Cu7 Pd3 (C2/m), uniaxially strained by +1.2% along [001] | DFT (LDA) | calculated band gap: 0.0 eV
Al1 Fe1 Na2 O4 (P2/m) | DFT-r2SCAN | largest spin moment on one atom: 4.092 μB
Al1 Pt6 Zr1 (P4/mmm) | MGGAC | calculated band gap: 0.0 eV
Mg3 Se2 Te2 Zn1 (R3m) | DFT-HSE06 | calculated band gap: 2.3 eV
Ni1 Rh3 (P6₃/mmc), at a pressure of 8 GPa | PBEsol+DMFT | largest lasting moment of a d shell in the paramagnet: 0.291 μB | largest instantaneous moment of a d shell: 1.298 μB | mass enhancement of the quasiparticles: 1.473
As1 Ca1 O6 P1 (P312) | vdW-DF (remark: doubtful) | hole mass (harmonic mean over directions): 5.601 m_e
Co1 Hf3 S1 Se1 Ti3 (P6̄) | DFT-r2SCAN | lattice constant a: 7.034 Å | lattice constant c: 3.429 Å | density: 9.596 g/cm³ | mean distance to the nearest neighbour: 2.570 Å | shortest distance from Se to its first shell of neighbours: 2.733 Å | longest distance from Se to its first shell of neighbours: 2.781 Å
Mg2Cd2Zn3S7 (Cm) | evGW@r²SCAN | calculated smallest direct gap: 3.812 eV
K1 Li1 O4 W1 (I4̄) | PET-OMAD-S (machine-learned potential) | lowest optical phonon at the zone centre (negative if imaginary): 71.68 cm⁻¹
C4 Nb2 Si1 Zr1 (P3m1) | DFT-PBEsol | formation energy: 0.0 eV per atom
Mo4GeC2P (P-6m2) | PET-OMat-S (machine-learned potential) | elastic constant C44: 120.4 GPa | Poisson's ratio (Hill average): 0.309 | longitudinal speed of sound in a polycrystal: 6.364 km/s | transverse speed of sound in a polycrystal: 3.345 km/s | elastic Debye temperature: 473.3 K
Si4 Ti1 V1 (F222), under biaxial strain of +1.5% in the (001) plane | DFT-r2SCAN | volume: 14 Å³ per atom
Ge1 Ru2 (P6₃/mmc) | BEEF-vdW | formation energy: 0.1 eV per atom
Ba2 Ni1 Pt1 Se6 (Fm3̄m) | SCAN | density of states within about 0.2 eV of the Fermi level: 0.843 states/eV per atom
CrAgTe4 (P2/m) | DFT-PBEsol | density: 7.101 g/cm³ | mean distance to the nearest neighbour: 2.676 Å | lattice constant a: 5.372 Å | lattice constant b: 4.037 Å | lattice constant c: 7.229 Å | β of the conventional cell: 90.79 °
Au2 U1 (P6/mmm) | HISS (remark: not the ground state; doubtful: it relaxed to a cell whose proportions differ from the given one's by over 8%; without LO-TO splitting) | highest zone-center phonon: 151 cm⁻¹
Mn8 O1 (Fm3̄m) | DFT-PBEsol (remark: doubtful) | density: 8.305 g/cm³ | mean distance to the nearest neighbour: 2.038 Å | lattice constant a: 7.142 Å | mean distance from the O site to its 6 nearest neighbours: 1.899 Å
Cr1 P1 Pt4 Rh1 (P4/mmm) | BEEF-vdW | volume: 15 Å³ per atom
Co2 Mg3 Y2 (Cmmm), [100], [010] shear strain component = +1.2% | DFT-HSE06 | calculated band gap: 0.0 eV
In1 Mg1 Sb1 Sn1 (P4mm) | DFT-r2SCAN | formation energy: 0.0 eV per atom
Al2 Mo3 Nb3 (Immm) | DFT-PBEsol (remark: without LO-TO splitting) | highest zone-center phonon: 338 cm⁻¹
Nb6 Si1 W1 (Pm3̄), keeping the V₆WSi lattice | DFT-r2SCAN | density of states within about 0.2 eV of the Fermi level: 0.509 states/eV per atom | shear modulus (Hill average): 147.4 GPa | Young's modulus (Hill average): 399.5 GPa | elastic constant C11: 742.9 GPa | elastic constant C12: 318.7 GPa | elastic constant C44: 115.1 GPa
Mo1 Pd8 (I4/mmm) | DFT-PBEsol | bulk modulus: 218 GPa
Ir4 Nb3 Ru5 (Pmmm), keeping the Nb₃Ru₅Co₄ lattice | DFT (LDA) | calculated band gap: 0.0 eV
Au1 Br4 Cl2 Cs2 Cu1 (I4/mmm), ε = -3% along [100], all other strain components zero | DFT-r2SCAN | energy relative to the unstrained cell: 3.172 meV/atom | uniaxial stress, positive in tension: -1.049 GPa
Ca1 N1 O2 Ta1 (P4mm) | HISS+SOC | calculated band gap: 4.0 eV; vs measured: Ca1 N1 O2 Ta1 (Pnma): optical gap 2.4 eV (powder, diffuse reflectance onset)
Al3 Ga2 P8 Sc3 (Cmm2), under biaxial strain of -1.6% in the (001) plane | DFT-PBEsol (remark: doubtful) | hole mass (harmonic mean over directions): 1.103 m_e
W2Co3Ag3 (Amm2) | DFT-r2SCAN | volume: 14 Å³ per atom
Gd1 H3 (P6₃/mmc), +2% biaxial strain in (0001), no Poisson relaxation | DFT-PBEsol | magnetic moment: 1.7 μB per atom
Cu2 Ir1 Mo4 Rh1 (P4/mmm), under biaxial strain of -4.5% in the (001) plane | DFT-HSE06 | energy relative to the unstrained cell: 94.00 meV/atom | mean in-plane stress, positive in tension: -26.53 GPa
C₁₈H₈N₄O₂ (P2₁/c) | DSH | calculated band gap: 3.3 eV
HfTi3Pb2 (P-3m1), on the lattice of HfTi3Sn2 | MS-B86bl (remark: doubtful: the average over energy may be far from the value at the Fermi level itself, and can even change the other way) | density of states within about 0.4 eV of the Fermi level: 0.870 states/eV per atom